Computed values

monoclinic Fe2Zn3SiS8 (Pc), transition: Curie
functional: r2SCAN linear response
mean-field Curie temperature from linear-response theory: 1514 K
Weiss temperature from linear-response exchange parameters: -1389 K
width of the magnon spectrum calculated by linear response: 186 meV

rhombohedral actinium nickel manganese oxide (Ac4NiMn3O12) (R-3), transition: Curie
functional: r2SCAN linear response
mean-field Curie temperature from linear-response theory: 584 K

triclinic lutetium iron chromium oxide (LuFe2CrO6) (P1), transition: Curie
functional: r2SCAN linear response
mean-field Curie temperature from linear-response theory: 1075 K
Weiss temperature from linear-response exchange parameters: -887 K

tetragonal intermetallic CsMgMnBi2 (P4_2/mmc), transition: Curie
functional: r2SCAN linear response
mean-field Curie temperature from linear-response theory: 691 K
Weiss temperature from linear-response exchange parameters: 691 K
width of the magnon spectrum calculated by linear response: 142 meV

orthorhombic intermetallic Mn2Co5Sn (Amm2), transition: Curie
functional: r2SCAN linear response
mean-field Curie temperature from linear-response theory: 1827 K
Weiss temperature from linear-response exchange parameters: 1470 K
width of the magnon spectrum calculated by linear response: 998 meV
spin stiffness D from linear-response theory: 518 meV Å²